Simulation summary

HSE06-D3(BJ)//r²SCAN+rVV10 run on amorphous SiO2 with a surface OH density of 4.1 nm⁻², etch step (*O)3SiCl + HCl(g) → (*O)2SiCl2 + *OH (HCl breaking the Si-O back bond), reaction site: Si, initial bonds to O: 1.61, 1.62 and 1.64 Å, to Cl: 2.04 Å, bond broken: 1.64 Å, cell area: 1.45 nm² (remark: not checked against measurements; one patch of a glass that a learned potential made; one site of one small amorphous model; the reference surface relaxed to a lower form; the surface is metastable, as it has a lower form) finished: reactant adsorption energy (negative if bound) = -0.46 eV, energy of reaction (infinitely separated reactants to product) = -0.66 eV, reaction energy E_rxn of product formation at the best site located, referenced to infinitely separated reactants = -1.07 eV
r²SCAN with half a core hole run on InGaZnO4 (amorphous, quench rate = 270 K/ps), O atom (of a hydroxyl; neighbours Zn at 1.86 Å (which has 3 O), Zn at 1.96 Å (5 O); H at 0.983 Å; 0.98 Å from the defect) at interstitial H (charge +1; as a hydroxyl; nearest metals Zn at 2.3 Å, Zn at 2.4 Å, Ga at 2.5 Å, Ga at 2.8 Å and In at 3.2 Å) (remark: such values missed their lab check; a learned potential made the glass) finished: O K-edge onset energy relative to that of the same atom in the defect-free cell = 1.63 eV, O K-edge XANES centroid shift (same atom, with defect minus without) = 0.82 eV
HSE06 ΔSCF on r²SCAN+rVV10 geometries run on pristine p(2×2)-reconstructed Si(100) with buckled dimers, surface Si atom (bonded to 3 Si, and to Al of the adsorbate; 0.2 Å below the adsorbate-free surface's top heavy atom) beside intact adsorbed AlEt3, surface concentration Γ = 0.85 nm⁻² (remark: its lab check passed, but had no case like this; at best metastable, as a reacted form is lower) finished: silicon 2p3/2 ionisation energy referred to the adsorbate-free surface's vacuum level after calibration against a single measured line = 103.91 eV, Si 2p3/2 core-level shift with respect to the substrate line = -0.38 eV
r²SCAN+rVV10//rev-vdW-DF2 run on MoCl4* + Zn* → MoCl3* + ZnCl* on Mo(110) predosed to 14.3 Zn per nm², slab area 1.12 × 10⁻¹⁴ cm² per cell (remark: the same calculation in rev-vdW-DF2 missed its lab check on clean surfaces' barriers; the clean surface's value is doubtful) finished: ΔETS relative to the clean surface (gas-phase reference for both) = 3.81 eV
r²SCAN+rVV10 run on bare Ru(0001) surface, reaction Ru(EtCp)2 → C14H17Ru* + H* (by C-H scission; Ru(EtCp)2 = bis(ethylcyclopentadienyl)ruthenium) at a full inhibitor layer of HCOOH (bound by HCOOH → CHO2* + ½ H2; 7.6 per nm²), 1.57 nm² of surface per supercell (remark: not checked against measurements; from a constrained structure, not a true saddle) finished: TS energy relative to separated reactants = 2.49 eV, activation barrier from the adsorbed state = 3.40 eV, ΔETS = ETS(with inhibitor) − ETS(without inhibitor), best site on each surface = 4.78 eV
r²SCAN run on monoclinic HfO2 [P21/c], C on O's site next to Si on Hf's site, charge +3, at a 3-fold site of O, C1 symmetry, local vibrational mode: the 2nd highest of 2, mainly a stretch of O-C (remark: its lab check passed, but had no case like this) finished: harmonic frequency ω = 1065 cm-1, ω_harm (¹²C → ¹³C at the defect's C) = 1038 cm-1, wavenumber ν̃ in the harmonic approximation (Si-30 replacing Si-28 on the defect's Si site) = 1064 cm-1, ¹⁸O-labelled mode wavenumber in the harmonic approximation (label replacing one ¹⁶O at 1.39 Å from the C of the defect) = 1052 cm-1